DFT results

We ran r2SCAN ΔSCF on r2SCAN+rVV10 geometries on a Zr atom (in C9H17N2O3Zr; bonded to 2 N and 3 C, and to 2 O of the surface) of the adsorbed product of the step O-Zr(C5H5)(NMe2)2* + O3 → O-Zr(NMe2)2(C5H5O3)* (earlier: ZrCp(NMe2)3 binds at O-H and loses NMe2 as HNMe2) on hydroxylated monoclinic ZrO2(-111), with 4.5 bridging OH per nm² (coverage 0.75 per nm²) (remark: its lab check passed, but had no case like this; its calibration, in a metal, may not carry over; the product may have lower forms; less sure for a transition metal in a compound) and found that its core-level Zr 3d5/2 binding energy (from the vacuum level of the adsorbate-free surface, calibrated to one measured line) is 185.32 eV.